DFT results

When spinel Sn3N4 (Fd-3m) (at 6 GPa) is calculated with PBEsol, the calculated band gap is 0.76 eV. Experimentally, Sn3N4 (γ, spinel, Fd-3m) at ambient pressure has a band gap of 1.55 eV.

When rhombohedral perovskite cesium tribromogermanate (-2% biaxial strain in the (0001) plane) is calculated with PBE (remark: doubtful), the atomic volume is 38.3 Å³/atom.

When TaGe (Fm-3m) is calculated with optB86b-vdW, the electronic density of states near the Fermi level (within about 0.2 eV) is 0.622 states/eV per atom, the G_VRH is 62.26 GPa, the modulus of elasticity (Hill average) is 165.0 GPa, the elastic stiffness coefficient c11 is 384.9 GPa, the elastic stiffness coefficient c12 is 43.92 GPa and the elastic stiffness coefficient c44 is 26.70 GPa.

When BaPbSn2O6 (Amm2) is calculated with PBEsol (remark: doubtful), the directional harmonic mean hole mass ⟨1/mh*⟩⁻¹ is 1.367 m0.